First-principles data

Q: What does r2SCAN meta-GGA give for Hf on Si's site near the interface of monoclinic HfO2(001) on amorphous SiO2 (within a-SiO2, 2.6 Å beyond interface 2, first shell of 4 O) (remark: one site in one model; shallow levels aren't counted; includes a wider rearrangement of the stack; its depth differs with its charge)?
A: The stable charge state with the Fermi level at the VBM of monoclinic HfO2 is 2 e and the thermodynamically stable charge q with E_F at E_C of monoclinic HfO2 is 0.00 e.